- Li4Ba2GeSi (Pmm2): DFT-r2SCAN V_zz(Ge) 4.61 ×10²¹ V/m², electric field gradient asymmetry η at the germanium nucleus 0.05, magnitude of the Ge quadrupole coupling constant 21.8 MHz, highest ν_NQR(Ge) 3.64 MHz, V_zz(Si) 1.71 ×10²¹ V/m², electric field gradient asymmetry η at the silicon nucleus 0.02
- Tl2HgI8 (C2/m): r²SCAN+rVV10 V_zz(Tl) 16.5 ×10²¹ V/m², electric field gradient asymmetry η at the thallium nucleus 0.44
- rhombohedral Hf1 O12 Te3 Tl2 (R-3m): DFT-r2SCAN V_zz(Tl) -1.03 ×10²¹ V/m², electric field gradient asymmetry η at the thallium nucleus 0.00, V_zz(Hf) -8.87 ×10²¹ V/m², electric field gradient asymmetry η at the hafnium nucleus 0.00, magnitude of the Hf quadrupole coupling constant 723 MHz, highest ν_NQR(Hf) 155 MHz
- Zr3C (R-3m): DFT-r2SCAN V_zz(C) 0.21 ×10²¹ V/m², electric field gradient asymmetry η at the carbon nucleus 0.00
- hexagonal Ba1 Fe2 O4 (P6_322): r²SCAN+U V_zz(Ba) -16.9 ×10²¹ V/m², electric field gradient asymmetry η at the barium nucleus 0.00, magnitude of the Ba quadrupole coupling constant 96.6 MHz, highest ν_NQR(Ba) 48.3 MHz, V_zz(Fe) 2.73 ×10²¹ V/m², electric field gradient asymmetry η at the iron nucleus 0.00
- orthorhombic Al1 F3 K2 O4 S1 (Pbcn): DFT-r2SCAN V_zz(K) -1.68 ×10²¹ V/m², electric field gradient asymmetry η at the potassium nucleus 0.89, magnitude of the K quadrupole coupling constant 2.44 MHz, highest ν_NQR(K) 1.37 MHz, V_zz(Al) -2.49 ×10²¹ V/m², electric field gradient asymmetry η at the aluminum nucleus 0.46
- tetragonal Ac2 O5 Pt1 Ra1 (P4/mbm): DFT-r2SCAN V_zz(Ra) -11.1 ×10²¹ V/m², electric field gradient asymmetry η at the radium nucleus 0.00, V_zz(Ac) 20.3 ×10²¹ V/m², electric field gradient asymmetry η at the actinium nucleus 0.19
- hexagonal Al3 Ca3 Ge2 Ni1 (P-62m): DFT-r2SCAN V_zz(Ge) -14.9 ×10²¹ V/m², electric field gradient asymmetry η at the germanium nucleus 0.00, magnitude of the Ge quadrupole coupling constant 70.4 MHz, highest ν_NQR(Ge) 11.7 MHz
- monoclinic Cd1 Cl6 Cs1 Ti1 (C2): r²SCAN+U+rVV10 V_zz(Cs) -6.33 ×10²¹ V/m², electric field gradient asymmetry η at the cesium nucleus 0.02, magnitude of the Cs quadrupole coupling constant 0.525 MHz, highest ν_NQR(Cs) 0.113 MHz, V_zz(Cd) 1.58 ×10²¹ V/m², electric field gradient asymmetry η at the cadmium nucleus 0.64
- tetragonal Cu2 La1 Mg2 (I4/mmm): DFT-r2SCAN V_zz(La) 2.95 ×10²¹ V/m², electric field gradient asymmetry η at the lanthanum nucleus 0.00, magnitude of the La quadrupole coupling constant 14.7 MHz, highest ν_NQR(La) 3.15 MHz, V_zz(Mg) -0.86 ×10²¹ V/m², electric field gradient asymmetry η at the magnesium nucleus 0.00
- monoclinic Ti2 V1 Zn2 (C2/m): DFT-r2SCAN V_zz(Ti) -2.07 ×10²¹ V/m², electric field gradient asymmetry η at the titanium nucleus 0.62, magnitude of the Ti quadrupole coupling constant 12.4 MHz, highest ν_NQR(Ti) 2.54 MHz, V_zz(V) 4.01 ×10²¹ V/m², electric field gradient asymmetry η at the vanadium nucleus 0.53
- monoclinic Au1 La1 Te2 (Pm): r²SCAN+rVV10 V_zz(La) -2.10 ×10²¹ V/m², electric field gradient asymmetry η at the lanthanum nucleus 0.08, magnitude of the La quadrupole coupling constant 10.5 MHz, highest ν_NQR(La) 2.24 MHz
- BaYAgSeS2 (Cmcm): r²SCAN+rVV10 V_zz(Y) 3.14 ×10²¹ V/m², electric field gradient asymmetry η at the yttrium nucleus 0.40, V_zz(Se) -8.03 ×10²¹ V/m², electric field gradient asymmetry η at the selenium nucleus 0.11, V_zz(S) 4.99 ×10²¹ V/m², electric field gradient asymmetry η at the sulfur nucleus 0.29
- rhombohedral K1 La1 S1 Te1 (R3m): r²SCAN+rVV10 V_zz(K) -0.74 ×10²¹ V/m², electric field gradient asymmetry η at the potassium nucleus 0.00, magnitude of the K quadrupole coupling constant 1.08 MHz, highest ν_NQR(K) 0.542 MHz, V_zz(La) 4.94 ×10²¹ V/m², electric field gradient asymmetry η at the lanthanum nucleus 0.00
- tetragonal F10 Hg4 Sr1 (I4/m): DFT-r2SCAN V_zz(Sr) 0.036 ×10²¹ V/m², electric field gradient asymmetry η at the strontium nucleus 0.00, magnitude of the Sr quadrupole coupling constant 0.267 MHz, highest ν_NQR(Sr) 0.045 MHz
- Rh2Te2IBr (Cm): r²SCAN+rVV10 V_zz(I) 15.8 ×10²¹ V/m², electric field gradient asymmetry η at the iodine nucleus 0.24, magnitude of the I quadrupole coupling constant 262 MHz, highest ν_NQR(I) 77.7 MHz, V_zz(Br) 8.86 ×10²¹ V/m², electric field gradient asymmetry η at the bromine nucleus 0.31